Within r2SCAN + T-matrix and Boltzmann transport, a C_Al center in α-aluminum(III) oxide (charge state 0, 1 unpaired spin, C displaced from the lattice site, defect density 1e20 cm⁻³, directional average) (remark: this method missed its lab check; leaves out scattering by the defect's spin or reorientation) is found to have a lattice thermal conductivity at 300 K (with only the defect's mass change) of 38.6 W/(m K) and a lattice thermal conductivity at 300 K (with only the defect's force-constant change) of 32.9 W/(m K).